(2̄11) twin grain boundary in monoclinic HfO₂
functional: r²SCAN
remark: from thin grains and few k-points, so it can be tenths of an eV off; the two grains' band edges are offset, which narrows the gap
highest occupied level minus bulk valence band maximum: 0.18 eV
lowest unoccupied state energy referenced to the bulk conduction-band minimum: 0.15 eV

Σ11 (441)/(-2-25)[1-10] asymmetric tilt grain boundary in diamond-cubic Si
functional: GGA-PBEsol
remark: from thin grains and few k-points, so it can be tenths of an eV off
highest occupied level minus bulk valence band maximum: -0.05 eV
lowest unoccupied state energy referenced to the bulk conduction-band minimum: -0.05 eV